Computed values

According to optB88-vdW, a neutral C vacancy in TiHfCN (R3m) (28-atom cell) has a density of states within about 0.4 eV of the Fermi level of 0.305 states/eV per atom.
According to DFT (PBE), a (010)-oriented surface of Co9 Cu1 (Amm2, No. 38) (d$_{slab}$ = 18.8 Å) has a work function of 4.46 eV.
According to TPSS, a neutral bromine interstitial in Br3 Fe1 (R$\bar{3}$, No. 148) (32-atom simulation cell) (remark: doubtful) has a net spin moment of the cell of 0.110 μB and a largest spin moment on one atom of 3.659 μB.
At the DFT (PBE) level, an aluminum atom occupying a germanium lattice site in Ge1 Li4 O1 S3 (Cmc2$_1$, No. 36) (on 1 of 4 sublattice sites) shows a lattice constant a of 9.622 Å, a lattice constant b of 8.810 Å, a lattice constant c of 6.961 Å, a mean distance from the doped site to its nearest neighbour of 1.779 Å and a change in volume per atom of -0.712 %.